Ni1 Pd2 Sc3 (P4/mmm) by PBEsol → formation energy -0.76 eV/atom